Formula	Space group	Method	Result
Nb₄Ni₂N	Fd-3m	r2SCAN	states at the Fermi level per eV per atom of its element (Nb 4d) 0.59; states at the Fermi level per eV per atom of its element (Ni 3d) 0.65; states at the Fermi level per eV per atom of its element (N 2p) 0.058
TiMnAs₂	P-3m1	r2SCAN	states at the Fermi level per eV per atom of its element (Ti 3d) 0.89; states at the Fermi level per eV per atom of its element (Mn 3d) 0.35; states at the Fermi level per eV per atom of its element (As 4s) 0.012; states at the Fermi level per eV per atom of its element (As 4p) 0.19
TmNiGe2	Cmcm	r2SCAN	states at the Fermi level per eV per atom of its element (Tm 5d) 0.41; states at the Fermi level per eV per atom of its element (Ni 3d) 0.42; states at the Fermi level per eV per atom of its element (Ge 4s) 0.055; states at the Fermi level per eV per atom of its element (Ge 4p) 0.21
Mg₄Ag₃In₂	C2/m	r2SCAN	states at the Fermi level per eV per atom of its element (Ag 4d) 0.038; states at the Fermi level per eV per atom of its element (In 5s) 0.074; states at the Fermi level per eV per atom of its element (In 5p) 0.55
Hf₄Ga₂CN	P-3m1	r2SCAN	states at the Fermi level per eV per atom of its element (Hf 5d) 0.53; states at the Fermi level per eV per atom of its element (Ga 4s) 0.016; states at the Fermi level per eV per atom of its element (Ga 4p) 0.15; states at the Fermi level per eV per atom of its element (C 2p) 0.039; states at the Fermi level per eV per atom of its element (N 2p) 0.032
Ca₂Ni₃PdAs₄	P-4m2	r2SCAN	states at the Fermi level per eV per atom of its element (Ca 3d) 0.25; states at the Fermi level per eV per atom of its element (Ni 3d) 0.68; states at the Fermi level per eV per atom of its element (Pd 4d) 0.44; states at the Fermi level per eV per atom of its element (As 4s) 0.054; states at the Fermi level per eV per atom of its element (As 4p) 0.41
Pd₉Al₂Te	P4/mmm	r2SCAN	states at the Fermi level per eV per atom of its element (Pd 4d) 0.69; states at the Fermi level per eV per atom of its element (Al 3p) 0.087; states at the Fermi level per eV per atom of its element (Te 5s) 0.045; states at the Fermi level per eV per atom of its element (Te 5p) 0.67
Ca3ZrPd4	P4/mmm	r2SCAN	states at the Fermi level per eV per atom of its element (Ca 3d) 0.27; states at the Fermi level per eV per atom of its element (Zr 4d) 1.02; states at the Fermi level per eV per atom of its element (Pd 4d) 0.15
ZrSnS₂	P6₃/mmc	r2SCAN	states at the Fermi level per eV per atom of its element (Zr 4d) 0.69; states at the Fermi level per eV per atom of its element (Sn 5s) 0.081; states at the Fermi level per eV per atom of its element (Sn 5p) 0.36; states at the Fermi level per eV per atom of its element (S 3p) 0.079
Sr₂Mg₁₂Pt₇	P-6	r2SCAN	states at the Fermi level per eV per atom of its element (Sr 4d) 0.48; states at the Fermi level per eV per atom of its element (Pt 5d) 0.12
ScPt₃Ga₂	P6₃/mmc	r2SCAN	states at the Fermi level per eV per atom of its element (Sc 3d) 0.46; states at the Fermi level per eV per atom of its element (Pt 5d) 0.19; states at the Fermi level per eV per atom of its element (Ga 4s) 0.040; states at the Fermi level per eV per atom of its element (Ga 4p) 0.19
Sr₁₂MgZn₅	Immm	r2SCAN	states at the Fermi level per eV per atom of its element (Sr 4d) 0.80; states at the Fermi level per eV per atom of its element (Zn 3d) 0.004